crystal, symmetry, system, experimental value, method, remark, result
orthorhombic SiGe, Imm2, "+1% biaxial strain in the (010) plane, other dimensions held", "Si0.5Ge0.5 (alloy, amorphous): optical gap = 1.45 eV (film, hydrogenated a-Si,Ge:H, about 50 at.% Ge, glow discharge, Tauc plot)", r2SCAN, -, calculated energy band gap 0.6 eV
trigonal CaZnO2, P3m1, -, -, PBEsol, -, total energy with respect to the I41/amd structure 91.25 meV atom⁻¹
orthorhombic TbReFe11, Imm2, -, -, PBE, -, lattice constant a 4.674 angstrom; unit-cell parameter b 8.420 angstrom; length of lattice vector c 8.524 angstrom
CoClBr, -, nanosheet, -, PBE, doubtful, E_vac − E_CBM 5.5 eV
orthorhombic Cd5ZnP2BiAs, Amm2, +1.5% biaxial strain in the (001) plane, -, PBEsol, -, average volume per atom 25 Å³ per atom
CoPt2NiSi4, Pm, -2% biaxial strain in the (010) plane, -, rev-vdW-DF2, -, strain energy Es 6.976 meV atom⁻¹; mean in-plane stress (negative in compression) -4.430 GPa
tungsten(IV) sulfide, -, nanosheet, -, rev-vdW-DF2, -, E_vac − E_CBM 4.0 eV
rhombohedral HfSi4C4Sn, R3m, -, -, rev-vdW-DF2, -, average volume per atom 13 Å³ per atom
rhombohedral HfTiSe4, R-3m, at 6 GPa, -, PET-MAD-S 1.6 (machine-learned potential), -, average volume per atom 19 Å³ per atom
tetragonal B2PN, P-4m2, -2.4% biaxial strain in the (001) plane, -, PBEsol, -, calculated energy band gap 0.3 eV
trigonal WMoS2Se2, P3m1, at 0.5 GPa, -, GLLB-SC, -, mh* (harmonic average over directions) 0.810 mₑ
trigonal WMoN2, P-3m1, -, -, revTPSS, -, density of states within about 0.2 eV of the Fermi energy 0.427 states/eV per atom; mean Fermi speed 7.482 10⁵ m/s